Calculated properties

formula	symmetry	functional	remark	lowest optical phonon at the zone centre (negative if imaginary) [cm⁻¹]
CrS	P63/mmc	HSEsol	not the ground state; doubtful	-730.8